Computed values

formula	space group	case	theory	remark	result
InGaZnO4 (amorphous, low density, 5.24 g/cm³)	-	Ga atom (bonded to 4 O; 3.82 Å from the defect) at interstitial H (charge -1; as H on metal; nearest metals Ga at 1.6 Å, Zn at 1.8 Å, Ga at 3.0 Å, Zn at 3.2 Å and Ga at 3.3 Å)	r2SCAN	such values missed their lab check; a learned potential made the glass; usually not the lowest form at this charge	quadrupole interaction constant C_Q of the ⁷¹Ga nucleus 9.9 MHz; quadrupolar asymmetry parameter ηQ 0.25
the reaction IrCl(CO)3* + BH2* → Ir(CO)3* + BH2Cl* on Ir(111)	-	-	RPBE//rev-vdW-DF2	only an estimate, as no saddle converged; further bonds break past the saddle	ΔE‡ from the separately adsorbed reactants 0.51 eV
a-Ta2O5 with a surface OH coverage of 4.7 per nm²	-	tetrakis(dimethylamido)hafnium adsorbed on a full inhibitor layer of trimethoxy(propyl)silane (bound by Si(nPr)(OMe)3 + H* → SiC5H13O2* + CH4O; 1.6 per nm²), 1.27 nm² supercell	HSE06-D3(BJ)//r2SCAN+rVV10	not checked against measurements; one patch of a glass that a learned potential made; the slab has a lower form	molecular adsorption energy (negative if bound) -0.99 eV
Nb5Ge3	P63/mcm	r2SCAN structure	PBEsol	-	(ρ₀λ)_a, constant mean free path 33.3 ×10⁻¹⁶ Ω m²; product of bulk resistivity and electron mean free path for current along c, with constant mean free path 20.1 ×10⁻¹⁶ Ω m²; resistivity × mean free path (constant MFP, based on direction-averaged conductivity) 27.3 ×10⁻¹⁶ Ω m²
N dangling bond (backed by two Si) near the interface of Si4O5N2 on Si(001)	-	4.6 Å into the amorphous Si4O5N2 from interface 2, total charge 0, reaction: N• + H2 → N-H + H	HSE06 + transition-state theory with a kT/h prefactor	one path at one site in one model; not checked against measurements	log10(k_rev/s⁻¹) with zero-point energy correction at 125 °C 3.4; log10(k_rev/s⁻¹) with zero-point energy correction at 400 °C 7.5
monoclinic hafnium oxide	-	H_i-Ba_Hf pair, charge -1, C1 symmetry, local vibrational mode: the highest of 2, mainly a stretch of O-H	HSE06 at r2SCAN's lattice	-	harmonic vibrational wavenumber 3577 cm⁻¹
adsorbed F atom on Si-precovered Ru(0001), Si precoverage 15.7 × 10¹⁴ cm⁻²	-	surface cell area 1.02 nm²	optB88-vdW//rev-vdW-DF2	the same calculation in rev-vdW-DF2 missed its lab check on clean surfaces; the layer is metastable	adsorption energy ΔE_ads (exothermic negative) -4.95 eV; E_ads − E_ads(clean surface), positive if weaker -0.70 eV
amorphous oxide of In and Zn in the atomic ratio 2:1	-	In atom (neighbours O at 2.01, 2.10, 2.11 and 2.15 Å; nearest metal In at 3.33 Å; 2.13 Å from the defect) at an O vacancy (charge +2; the missing O was bonded to 3 In; nearest metals In at 2.1 Å, In at 2.6 Å, In at 3.4 Å, In at 3.5 Å and In at 3.5 Å)	r2SCAN	such values missed their lab check, which had only other elements; a learned potential made the glass	¹¹⁵In NMR quadrupolar coupling parameter C_Q 345 MHz; quadrupolar asymmetry parameter ηQ 0.34
the reaction CHNH* → CH* + NH* on Si-terminated CoSi2(111)	-	-	optB88-vdW//rev-vdW-DF2	not checked against measurements	ΔE of reaction with adsorbates at infinite separation 0.91 eV
isolated Cl⁰–Co⁰ atom pair	-	CM-frame energies, classical scattering off the repulsive wall of the lowest electronic state found	scalar-relativistic LDA	not checked against measurements	diffusion cross section at 100 eV 2.86 Å²; diffusion cross section at 300 eV 1.75 Å²; diffusion cross section at 1000 eV 0.929 Å²; diffusion cross section at 3000 eV 0.439 Å²
an isolated pair of neutral Se and Y atoms	-	lowest electronic state found, relative to the separate atoms	scalar-relativistic LDA	not checked against measurements	E_int at R = 0.3 Å 8420.1 eV; E_int at R = 0.35 Å 5685.1 eV; E_int at R = 0.4 Å 3929.9 eV; E_int at R = 0.45 Å 2821.4 eV; E_int at R = 0.5 Å 2097.7 eV; E_int at R = 0.6 Å 1126.6 eV
gas-phase reaction AsEt2 → AsEt + Et	-	-	PBE0-D3(BJ)	-	length of the As-C bond to the dissociating ligand before dissociation 1.972 angstrom; summed Wiberg-Mayer bond order to the departing ligand 0.98; inverse compliance constant of the breaking bond 232 N/m; net Bader charge on the leaving group in the reactant -0.27 e; unrelaxed electronic dissociation energy 280 kJ/mol
step in which adsorbed Al(CH3)3 and adsorbed RhCl(CO)2 react to give adsorbed Al(CH3)3Cl and adsorbed Rh(CO)2 on Al/Rh-terminated RhAl(110)	-	-	harmonic transition-state theory on RPBE//rev-vdW-DF2	-	log10(kf/s⁻¹) at 200 °C, per site at unit coverages 8.6; log10(kf/s⁻¹) at 300 °C, per site at unit coverages 9.4; log10(kf/s⁻¹) at 400 °C, per site at unit coverages 9.9
atom of arsenic in place of silicon at the coherent boundary between the (001) face of C54 TiSi2 and the O-terminated (0001) face of α-quartz SiO2	-	1 solute per 0.59 nm², 1:1 surface-cell coincidence, twist 0.1°, SiO2 strain -2.9% and -3.4%, axes set so that a < b < c	RPBE	not checked against measurements; an idealized interface, with no sites tried inside the SiO2	segregation energy at the most stable site, relative to a substitutional site in bulk TiSi2 (negative = favorable segregation) -0.47 eV
H-covered Si(001)-2×1	-	band of the antisymmetric stretch of H bonded to Ge and Si (one mode per cell) at the reacting site after the step H* + H* → H2(g) (with both atoms from the first of two neighbouring top atoms that aren't dimerised (SiH-H and GeH-H); each site atom also has an outer H), 2.4 nm² cell	rev-vdW-DF2	the product may have lower forms	ω_harm 1410 cm⁻¹
a-In–Ga–Zn–O with cation ratio In:Ga:Zn = 1:3:2	-	O atom (bonded to 2 In and 1 Ga; 3.69 Å from the defect) at interstitial H (charge +1; as a hydroxyl; nearest metals Ga at 2.5 Å, In at 2.6 Å, Zn at 2.7 Å, Ga at 2.9 Å and Ga at 3.3 Å)	r2SCAN	not checked against measurements; a learned potential made the glass; without the cell's charged background, about 0.2 eV higher per unit of positive charge; with the core hole its sign may differ	O 1s binding energy shift in the initial-state approximation, relative to the O mean in the pristine film -0.20 eV; O 1s binding energy shift in the initial-state approximation, relative to the same atom without the defect -0.05 eV